Calculated properties

Ag2Ta4O11 (space group R-3c) (lattice fixed to that of Na2Ta4O11) was studied in DFT-r2SCAN, where its directional harmonic mean hole mass ⟨1/mh*⟩⁻¹ equals 2.071 m₀.
Al2AsSb (space group P-4m2) was studied in DFT-PBEsol, where its directional harmonic mean hole mass ⟨1/mh*⟩⁻¹ equals 0.185 m₀, its shear modulus (VRH average) equals 33.58 GPa, its isotropic Young's modulus in the Voigt–Reuss–Hill (VRH) scheme equals 85.29 GPa, its elastic constant C11 equals 113.1 GPa and its elastic constant C12 equals 26.14 GPa.
Cu3TeS3Cl (space group R3m) (-0.8% biaxial strain in the (10-10) plane) was studied in DFT-PBE (remark: doubtful), where its directional harmonic mean hole mass ⟨1/mh*⟩⁻¹ equals 0.938 m₀.
Y2TaNbO8 (space group P2) (at 4 gigapascals) was studied in DFT-r2SCAN, where its directional harmonic mean hole mass ⟨1/mh*⟩⁻¹ equals 1.805 m₀.
Hf3ZrS8 (space group P-4m2) was studied in DFT-PBE, where its directional harmonic mean hole mass ⟨1/mh*⟩⁻¹ equals 0.393 m₀.
Na2O (space group Fm-3m) (+3% shear strain between [001] and [110]) was studied in DFT (LDA) (remark: doubtful), where its directional harmonic mean hole mass ⟨1/mh*⟩⁻¹ equals 1.410 m₀.
In2Si2O7 (space group C2/m) (on the lattice of Y2Si2O7) was studied in DFT-PBEsol (remark: doubtful), where its directional harmonic mean hole mass ⟨1/mh*⟩⁻¹ equals 2.015 m₀.
ScPb2SbO6 (space group P4/mmm) (-2% [110] uniaxial strain) was studied in DFT-PBEsol, where its directional harmonic mean hole mass ⟨1/mh*⟩⁻¹ equals 0.526 m₀, its energy difference ΔE with respect to the unstrained lattice equals 4.558 meV atom⁻¹ and its uniaxial stress (tension positive) equals -5.385 GPa.
Within DFT-PBE, PbCd2SSe2 (space group P-3m1) (remark: doubtful: the gap is so narrow that the bands may be inverted) is found to have a directional harmonic mean hole mass ⟨1/mh*⟩⁻¹ of 0.489 m₀.
Within DFT-PBE, Zn2SnSiO6 (space group R3) (+2.4% biaxial strain in the (0001) plane, other dimensions held) is found to have a directional harmonic mean hole mass ⟨1/mh*⟩⁻¹ of 3.142 m₀, an energy difference ΔE with respect to the unstrained lattice of 14.40 meV atom⁻¹ and an average in-plane stress (tensile positive) of 8.593 GPa.
MgHf2O5 (space group Cmcm) (at 5 gigapascals) was studied in DFT (LDA) (remark: doubtful), where its directional harmonic mean hole mass ⟨1/mh*⟩⁻¹ equals 0.992 m₀.
cubic SrTiO3 (at 6 gigapascals) was studied in DFT-PBE (remark: doubtful), where its directional harmonic mean hole mass ⟨1/mh*⟩⁻¹ equals 1.095 m₀.